{"formula": "TlCoBr4", "sg": "P-1", "xc": "r2SCAN+U+rVV10", "magnitude of the Co spin magnetic moment with spin-orbit coupling [μB]": 2.56}
{"formula": "RbBa2P5O15", "sg": "Pc", "xc": "r2SCAN+SOC", "Eg (r2SCAN+SOC) [eV]": 6.00}
{"formula": "tetragonal Mg4RhZn", "sg": "I4/mcm", "xc": "r²SCAN", "density of states at the Fermi level [per eV per atom]": 0.42}
{"formula": "tetragonal Ag5Zn4", "sg": "I4/mmm", "xc": "r²SCAN", "imaginary dielectric function ε2 (interband only) at 0.5 eV": 55, "imaginary dielectric function ε2 (interband only) at 0.75 eV": 49, "imaginary dielectric function ε2 (interband only) at 1 eV": 27, "imaginary dielectric function ε2 (interband only) at 1.25 eV": 9.8, "imaginary dielectric function ε2 (interband only) at 1.5 eV": 5.9, "imaginary dielectric function ε2 (interband only) at 2 eV": 6.9}
{"formula": "monoclinic Sn3SeS2", "sg": "C2/c", "xc": "r2SCAN+rVV10", "optical absorption per unit volume of a small spherical particle in water between 400 and 700 nm [μm²/μm³]": 8.2, "optical absorption per unit volume of a small spherical particle in water between 700 and 1350 nm [μm²/μm³]": 2.4}
{"formula": "cubic Cu2MgMn3O8", "sg": "P4332", "xc": "r2SCAN+U", "on-site magnetic moment m_Cu [μB]": -0.32, "on-site magnetic moment m_Mn [μB]": 2.94}
{"formula": "YCoPdSi2", "sg": "I-4m2", "xc": "r²SCAN", "density of states at the Fermi level [per eV per atom]": 0.42}
{"formula": "cubic Lu6Zn23", "sg": "Fm-3m", "xc": "r²SCAN", "dNN(Zn–Zn) [Å]": 2.53, "Lu–Zn nearest-neighbor distance [Å]": 3.02}